{"compound": "Cu₂CaO₃", "space_group": "Pmmn", "method": "r2SCAN", "density of states within about 0.4 eV of the Fermi energy [states/eV per atom]": 0.274}
{"compound": "Nb₂TiGe", "space_group": "Cmcm", "method": "r2SCAN", "density of states within about 0.4 eV of the Fermi energy [states/eV per atom]": 0.755, "mixing enthalpy with respect to Cmcm Ti₃Ge and Cmcm Nb₃Ge [meV per atom]": 57.45}
{"compound": "YLa₃Sb₄", "space_group": "Cmmm", "system": "neutral oxygen interstitial defect, 32-atom cell", "method": "WC", "density of states within about 0.4 eV of the Fermi energy [states/eV per atom]": 0.194}
{"compound": "PtSnS₃Te", "space_group": "P3m1", "system": "bromine substituting for sulfur (site 2 of 3), 1 in 12", "method": "revTPSS", "density of states within about 0.4 eV of the Fermi energy [states/eV per atom]": 0.428}